Simulation summary

- the reaction CH2CH* → CH2* + CH* on Sc/Si-terminated ScSi(010) (axes c < a < b): r²SCAN+rVV10//rev-vdW-DF2 (remark: the same calculation in rev-vdW-DF2 missed its lab check) transition-state energy relative to the adsorbed reactant 1.69 eV
- CHNHC* → CHNC* + H* on Co/Si-terminated CoSi2(110): rev-vdW-DF2 (remark: this method missed its lab check) transition-state energy relative to the adsorbed reactant 0.66 eV
- ligand-dissociation step Pt(cyclo[CH2CH2CHCHCH2CHCHCH])* ⟶ Pt* + cyclo[CH2CH2CHCHCH2CHCHCH]* at the Pt(111) surface: RPBE//rev-vdW-DF2 (remark: the saddle has no imaginary mode on a rigid slab; the barrier may be too low, as DFT didn't follow the whole path; the barrier may be far too high, as the path may not begin at the reactant's lowest pose; DFT didn't follow the whole path) transition-state energy relative to the adsorbed reactant 1.77 eV
- loss of one H atom from adsorbed HCOOH to the Ir(211) surface, leaving COOH* and H*, at a fluorine precoverage of 12.8 atoms per nm², 1.09 nm² surface supercell: RPBE//rev-vdW-DF2 (remark: the layer rearranges into a higher form than its reference, and a lower one may exist) transition-state energy relative to the adsorbed reactant 1.86 eV, Ea,rev (from separately adsorbed products) 1.74 eV
- reaction Rh(MeCp)(chd)* → Rh(MeCp)* + chd* on Rh(111) precovered with 1.3 (MeCp) per nm², 1.57 nm² cell, chd: 1,3-cyclohexadiene: rev-vdW-DF2 (remark: this method missed its lab check on clean surfaces' barriers; the barrier may be too high, as the path starts above the reactants' lowest state; the saddle is mainly another motion than the bond's breaking) transition-state energy relative to the adsorbed reactant 1.35 eV, energy of the activated complex relative to the reactant in the gas phase 0.35 eV
- reaction SiH3N(CH3)2* → N(CH3)2* + SiH3* on Co/Si-terminated CoSi(100) precovered with 1.3 iPr-amd per nm², 1.56 nm² cell, iPr-amd: N,N'-diisopropylacetamidinate: r²SCAN+rVV10//rev-vdW-DF2 (remark: the same calculation in rev-vdW-DF2 missed its lab check on clean surfaces' barriers; it may split as it lands; the program warned about an electronic state; only an estimate, as no saddle converged; the slab's lower magnetic state isn't used) transition-state energy relative to the adsorbed reactant 1.19 eV
- surface step Mo(acac)3* → Mo(CH3C(O)CC(CH3)O)(acac)2* + H* on a slab of Mo(110) carrying 24.0 preadsorbed B atoms per nm², 1.75 nm² cell, acac: acetylacetonate: rev-vdW-DF2 (remark: this method missed its lab check on clean surfaces' barriers; the search may have missed a lower arrangement of the layer) transition-state energy relative to the adsorbed reactant 0.88 eV, energy of the activated complex relative to the reactant in the gas phase -1.36 eV
- the reaction CHNH2* → CNH2* + H* on Si-terminated Mo5Si3(110): RPBE//rev-vdW-DF2 transition-state energy relative to the adsorbed reactant 0.55 eV
- the reaction N2H4* → 2 NH2* on Ru(10-15) precovered with 2.2 tmm per nm², 1.35 nm² cell, tmm: trimethylenemethane: r²SCAN+rVV10//rev-vdW-DF2 (remark: the same calculation in rev-vdW-DF2 missed its lab check on clean surfaces' barriers; the layer rearranges into a lower form than its reference; the layer has a lower arrangement that the search missed; counts from the reactant's rearranged layer; the search may have missed a lower arrangement of the layer) transition-state energy relative to the adsorbed reactant 0.56 eV
- the reaction CH3N(CH3)CH2CHN(CH3)CH3* → CH3N(CH3)CHCH2* + N(CH3)2* on Al-terminated NiAl(100): rev-vdW-DF2 (remark: this method missed its lab check) transition-state energy relative to the adsorbed reactant 0.79 eV
- the reaction AlCl3* → AlCl2* + Cl* on Al-terminated RuAl(100) precovered with 1.9 chd per nm², 1.61 nm² cell, chd: 1,3-cyclohexadiene: rev-vdW-DF2 (remark: this method missed its lab check on clean surfaces' barriers; the saddle has no imaginary mode on a rigid slab) transition-state energy relative to the adsorbed reactant 0.61 eV, energy of the activated complex relative to the reactant in the gas phase -2.09 eV
- elementary step *SiCl2I → *SiClI + *Cl on the Ni/Si-terminated (010) facet of NiSi in the cell setting with b < a < c: rev-vdW-DF2 (remark: this method missed its lab check) transition-state energy relative to the adsorbed reactant 0.16 eV